When NiO2 (nickel(IV) oxide) (#186) is calculated with DFT (r2SCAN) (remark: signs depend on the cell's orientation), the second-order nonlinear coefficient d31 is -5.42 pm/V and the second-order nonlinear coefficient d33 is 1.25 pm/V.
When GeO2 (Pna21) is calculated with DFT (r2SCAN), the root-mean-square displacement of Ge along one axis at 298 K is 0.096 angstrom and the root-mean-square displacement of O along one axis at 298 K is 0.123 angstrom.
We ran DFT (r2SCAN) on Na6O(SO4)2 (#225) and found that its pressure coefficient of the highest-frequency mode is 6.9 cm-1/GPa, its −d ln ω_max/d ln V is 0.30, its lowest mode Grüneisen parameter γ_i, excluding modes below 50 cm-1 is 0.1 and its bulk modulus (K) is 49 GPa.
When Rb3Sc3ThTe8 (R-3m) is calculated with r²SCAN+rVV10, the 298 K rms displacement ⟨u_c²⟩^(1/2) of rubidium atoms is 0.129 angstrom, the square root of the mean-square displacement (MSD) of Rb along an axis normal to c at 298 K is 0.160 angstrom, the 298 K rms displacement ⟨u_c²⟩^(1/2) of scandium atoms is 0.123 angstrom, the square root of the mean-square displacement (MSD) of Sc along an axis normal to c at 298 K is 0.105 angstrom, the 298 K rms displacement ⟨u_c²⟩^(1/2) of thorium atoms is 0.129 angstrom and the square root of the mean-square displacement (MSD) of Th along an axis normal to c at 298 K is 0.099 angstrom.